When InTaO4 (Cmmm) is calculated with r²SCAN, the In 5s orbital occupancy per atom is 0.5, the mean energy of the filled indium 5s states measured from the valence band edge is -5.05 eV, the In 5p orbital occupancy per atom is 0.7, the mean energy of the filled indium 5p states measured from the valence band edge is -3.52 eV, the Ta 5d orbital occupancy per atom is 2.3 and the mean energy of the filled tantalum 5d states measured from the valence band edge is -3.85 eV.

When Ba2Sr3Si4 (P21/c) is calculated with r²SCAN, the average Bader volume of Ba is 31.7 Å^3, the average Bader volume of Sr is 22.1 Å^3 and the average Bader volume of Si is 40.9 Å^3.

We ran r2SCAN+rVV10 on Pm2TbIn3Se6 (C2/m) and found that its Tb–Se nearest-neighbor distance is 2.88 Å, its Pm–Se nearest-neighbor distance is 2.93 Å and its In–Se nearest-neighbor distance is 3.24 Å.

When CoPd (Cmmm) is calculated with r²SCAN, the Co 3d orbital occupancy per atom is 7.6, the DOS-weighted average of E − EF over occupied Co 3d states is -2.80 eV, the Pd 4d orbital occupancy per atom is 9.3 and the DOS-weighted average of E − EF over occupied Pd 4d states is -3.39 eV.